{"compound": "a free-standing (111) film of 6 cation layers cut from polar orthorhombic (Pca21) Hf0.5Zr0.5O2", "system": "polar axis c, Hf and Zr in alternate planes, 1×2 cell, with 2 × (OH⁻ added on the positive face and H⁺ added on the negative face), doped with 2 Y for Hf and 1 O vacancy per 91 Å² cell, dopants in the outermost cation layer at the polarization's negative face", "method": "r2SCAN on r2SCAN+rVV10 geometries", "remark": "not checked against measurements; includes a lasting rearrangement of the host; sensitive to the arrangement of H", "Δ[E_vac(+P face) − E_vac(−P face)] on doping [eV]": 0.52}
{"compound": "7-cation-layer free-standing (0001) slab of hexagonal wurtzite AlN (P63mc)", "system": "2×2 supercell, 3 OH⁻ added on the face P points toward and 3 H⁺ on the opposite face, 1 substitutional In_Al per 33 Å² in the middle layers", "method": "LDA on r2SCAN+rVV10 geometries", "remark": "not checked against measurements; sensitive to the arrangement of H; its sign can depend on which middle layer the dopants took", "Δ[E_vac(+P face) − E_vac(−P face)] on doping [eV]": -0.23}